Calculated properties

[DFT (r2SCAN)] La2Cu3AgGe4 (P-4m2): interband imaginary permittivity ε″ at 0.5 eV = 77, interband imaginary permittivity ε″ at 0.75 eV = 45, interband imaginary permittivity ε″ at 1 eV = 27, interband imaginary permittivity ε″ at 1.25 eV = 18, interband imaginary permittivity ε″ at 1.5 eV = 14, interband imaginary permittivity ε″ at 2 eV = 19
[r2SCAN+U] CoIrAsO6 (P-31c, trigonal): mean Bader atomic volume of cobalt = 9.4 Å³, mean Bader atomic volume of iridium = 11.4 Å³, mean Bader atomic volume of arsenic = 6.0 Å³, mean Bader atomic volume of oxygen = 11.1 Å³
[DFT (r2SCAN)] SrAgSi2 (Cmcm): ⟨ε2^inter⟩ (800–2500 nm) = 24
[DFT (r2SCAN)] Na3Ga2RhO6 (sodium gallium rhodium oxide) (C2/m, monoclinic): calculated minimum direct energy gap = 2.74 eV
[r2SCAN+U] LiTl2V3F12 (lithium thallium vanadium fluoride) (R-3m, rhombohedral): magnetic moment at the V site = 1.51 μ_B
[DFT (r2SCAN)] Cu2Au8Al (C2/m): single-crystal elastic constant C11 = 181 GPa, single-crystal elastic constant C12 = 135 GPa, single-crystal elastic constant C13 = 121 GPa, single-crystal elastic constant C22 = 182 GPa, single-crystal elastic constant C23 = 134 GPa, single-crystal elastic constant C33 = 207 GPa
[r2SCAN+U] Rb3Cu2F6 (I4/mmm): ⟨q_Bader⟩(Rb) = 0.89 e, ⟨q_Bader⟩(Cu) = 1.08 e, ⟨q_Bader⟩(F) = -0.81 e
[DFT (r2SCAN)] intermetallic Sc4Rh2Ag (R-3m, rhombohedral): shortest Sc–Rh bond length = 2.71 Å, shortest Sc–Ag bond length = 2.87 Å
[DFT (r2SCAN)] MnFeAl (P4/nmm): ⟨q_Bader⟩(Mn) = -0.15 e, ⟨q_Bader⟩(Fe) = -0.66 e, ⟨q_Bader⟩(Al) = 0.81 e
[DFT (r2SCAN)] MnPd7Sb2Te2 (I4/mmm, tetragonal): resistivity–mean free path product along the worst axis = 38.4 ×10⁻¹⁶ Ω m², spin polarisation of the current = -5 %
[DFT (r2SCAN)] Hf5Ga2Sb (I4/mcm): interband imaginary permittivity ε″ at 3 eV = 13, interband imaginary permittivity ε″ at 5 eV = 11
[r2SCAN shifted to the HSE06 gap] Sc2S3 (scandium sulfide) (Pnma, orthorhombic): static index of refraction (electronic only) = 2.76, high-frequency dielectric constant = 7.59, refractive index at 589 nm = 3.03, static electronic birefringence = 0.106, refractive-index anisotropy at 589 nm = 0.145, direct absorption onset at α = 1 μm⁻¹ = 2.71 eV